We ran RPBE on diffusion of the interstitial F along the (112)[1-10] symmetric tilt grain boundary in C11b MoSi2 (remark: not checked against measurements; some host atoms leave their sites in the lowest form; not relaxed in its magnetic state) and found that its [111̄] migration barrier is 1.44 eV, its excess migration barrier over bulk for the easiest direction is 1.15 eV and its migration barrier in the easiest direction minus the bulk's, plus the segregation energy is -1.86 eV.

When vacancy-mediated rhodium diffusion in molybdenum monocarbide in P6̄m2, No. 187 (substitutional on the Mo site, paired with V_Mo) is calculated with optB86b-vdW on r2SCAN geometries (remark: not checked against measurements; activation energies built on it missed their lab check), the barrier to migration parallel to the (001) plane is 3.39 eV, the upper bound on the 3D migration barrier is 3.48 eV and the highest transition-state energy among the impurity hops, referenced to the ground-state impurity–vacancy complex is 3.39 eV.

When Gaᵢ migration in zinc-blende ZnS in F4̄3m, No. 216 (path: the lowest for long-range travel, charge +3) is calculated with r²SCAN (remark: not checked against measurements), the migration barrier Em is 2.05 eV.

We ran RPBE on r2SCAN geometries on Hf migration by the vacancy mechanism in NbAl3 in I4/mmm (on Al's site, paired with a vacancy of Al) (remark: not checked against measurements; an upper bound; activation energies built on it missed their lab check) and found that its barrier to migration parallel to the (001) plane is 1.20 eV, its upper bound on the 3D migration barrier is 1.61 eV and its highest transition-state energy among the impurity hops, referenced to the ground-state impurity–vacancy complex is 0.46 eV.

We ran r²SCAN on Fe migration by the interstitial mechanism in NbSi2 in P6222 (remark: not checked against measurements) and found that its migration barrier Em (∥ [001]) is 2.13 eV, its 3D migration barrier is 2.26 eV and its solution energy at the highest saddle point, relative to bulk Fe is 3.94 eV.

We ran optB86b-vdW on r2SCAN geometries on vacancy-mediated nickel diffusion in niobium diboride in P6/mmm, No. 191 (substitutional on the Nb site, paired with V_Nb) (remark: not checked against measurements; activation energies built on it missed their lab check) and found that its barrier to migration parallel to the (001) plane is 4.64 eV, its upper bound on the 3D migration barrier is 7.26 eV and its highest transition-state energy among the impurity hops, referenced to the ground-state impurity–vacancy complex is 4.64 eV.

When vacancy-mediated nickel diffusion in TiRu in Pm3̄m, No. 221 (substitutional on the Ru site, paired with V_Ru) is calculated with RPBE on r2SCAN geometries (remark: not checked against measurements; an upper bound; activation energies built on it missed their lab check), the 3D migration barrier is 3.74 eV and the highest transition-state energy among the impurity hops, referenced to the ground-state impurity–vacancy complex is 3.14 eV.

We ran r²SCAN on diffusion of the pair of substitutional Cl and a vacancy on Al sites along the coincidence interface of Al3Sc(111) with Ru(0001) (surface cell ratio 3:13, misorientation 16.1°, Ru strain ε1 = 2.7%, ε2 = 2.7%) (remark: this method missed its lab check; an idealized interface) and found that its [101̄] migration barrier is 2.18 eV, its [1̄21̄] migration barrier is 2.18 eV, its excess migration barrier over bulk for the easiest direction is 0.58 eV and its migration barrier in the easiest direction minus the bulk's, plus the segregation energy is -0.68 eV.

When diffusion of the pair of substitutional Cu and a vacancy on Si sites along the (211) twin boundary in C11b WSi2 is calculated with RPBE (remark: not checked against measurements), the [12̄0] migration barrier is 1.49 eV and the [215̄] migration barrier is 1.56 eV.

When Pd migration by the vacancy mechanism in TiTaN2 in I41/amd (an ordered alloy, on N's site, paired with a vacancy of N) is calculated with r²SCAN (remark: not checked against measurements; activation energies built on it missed their lab check), the migration barrier Em (∥ [010]) is 2.79 eV, the upper bound on the 3D migration barrier is 2.84 eV and the highest transition-state energy among the impurity hops, referenced to the ground-state impurity–vacancy complex is 1.74 eV.

We ran r²SCAN on Ptᵢ migration in alpha-alumina in R3̄c, No. 167 (path: the lowest for long-range travel, charge 0) (remark: depends on the cell's size; not checked against measurements) and found that its migration barrier Em is 1.21 eV.

When diffusion of the pair of substitutional Mn and a vacancy on Ni sites in bulk MnP-type NiSi is calculated with RPBE (remark: not checked against measurements), the migration activation energy is 2.23 eV.

We ran GGA-PBEsol on diffusion of niobium-site tantalum via niobium vacancies in bcc niobium (path: the lowest for long-range travel) (remark: an unconfirmed saddle) and found that its migration barrier Em is 0.55 eV.

We ran GGA-PBEsol on diffusion of the pair of substitutional Co and a vacancy on Ru sites along the Σ3 (111)[11̄0] symmetric tilt grain boundary in CsCl-type RuAl (remark: not checked against measurements) and found that its [11̄0] migration barrier is 2.45 eV, its [112̄] migration barrier is 2.45 eV, its excess migration barrier over bulk for the easiest direction is 0.18 eV and its migration barrier in the easiest direction minus the bulk's, plus the segregation energy is -0.79 eV.

When diffusion of the pair of substitutional Al and a vacancy on Si sites along the Σ5 (310)[001] symmetric tilt grain boundary in fluorite NiSi2 is calculated with GGA-PBEsol (remark: not checked against measurements; a lower path may exist), the [001] migration barrier is 1.32 eV, the [13̄0] migration barrier is 1.55 eV, the excess migration barrier over bulk for the easiest direction is 0.01 eV and the migration barrier in the easiest direction minus the bulk's, plus the segregation energy is 0.35 eV.

We ran PBEsol on r2SCAN geometries on Feᵢ migration in molybdenum phosphide in P6̄m2, No. 187 (remark: not checked against measurements) and found that its migration barrier Em (∥ [001]) is 1.69 eV, its 3D migration barrier is 3.09 eV and its solution energy at the highest saddle point, relative to bulk Fe is 4.66 eV.

When diffusion of the interstitial N along the coincidence interface of NiAl(110) with Ru(0001) (matched at 8:15 surface cells, rotated by 30°, Ru strained by -0.2% and -2.2%) is calculated with RPBE (remark: the same calculation in r2SCAN missed its lab check; an idealized interface), the [001] migration barrier is 1.31 eV, the [11̄0] migration barrier is 1.08 eV, the excess migration barrier over bulk for the easiest direction is 0.68 eV and the migration barrier in the easiest direction minus the bulk's, plus the segregation energy is -0.34 eV.

When Gaᵢ migration in tantalum diboride in P6/mmm, No. 191 is calculated with PBEsol on r2SCAN geometries (remark: not checked against measurements), the barrier to migration parallel to the (001) plane is 2.79 eV, the upper bound on the 3D migration barrier is 3.98 eV, the solution energy at the highest saddle point, relative to bulk Ga is 11.40 eV, the E_int − E_min, with E_int for the true interstitial and E_min for the lowest-energy form, on a host site is 3.74 eV and the interstitial migration energy Em along a path that never takes a substitutional site is 0.32 eV.

When Cdᵢ migration in iridium monosilicide in Pnma, No. 62 (c > a > b) is calculated with optB86b-vdW on r2SCAN geometries (remark: not checked against measurements), the migration barrier Em (∥ [010]) is 1.62 eV, the 3D migration barrier is 2.01 eV and the solution energy at the highest saddle point, relative to bulk Cd is 4.85 eV.

We ran DD-r2SCAN on Zrᵢ migration in cubic boron arsenide in F4̄3m, No. 216 (path: the lowest for long-range travel, charge 0) (remark: not checked against measurements) and found that its migration barrier Em is 2.24 eV, its activation volume for migration (positive when the barrier increases with pressure) is 8.4 Å³, its strain derivative of the migration barrier for biaxial strain in the (001) plane (tensile positive), minimum over orientations is -182 meV/%, its maximum ∂Em/∂ε_biax over orientations, (001) plane, tensile strain positive is -26 meV/%, its min. dE_m/dε over orientations (uniaxial stress ∥ [110], tensile ε > 0) is -192 meV/% and its maximum strain derivative of the migration barrier over orientations, uniaxial stress along [110] (tensile strain positive) is 13 meV/%.

When Auᵢ migration in titanium silicon carbide in P6₃/mmc, No. 194 is calculated with PBEsol on r2SCAN geometries (remark: not checked against measurements), the barrier to migration parallel to the (001) plane is 0.10 eV, the upper bound on the 3D migration barrier is 10.17 eV and the solution energy at the highest saddle point, relative to bulk Au is 1.50 eV.

When Nbᵢ migration in dinickel silicide in Pnma, No. 62 (c > a > b) is calculated with PBEsol on r2SCAN geometries (remark: not checked against measurements; the whole cell distorts, so it may depend on the cell's size), the migration barrier Em (∥ [010]) is 1.61 eV, the 3D migration barrier is 2.26 eV and the solution energy at the highest saddle point, relative to bulk Nb is 5.49 eV.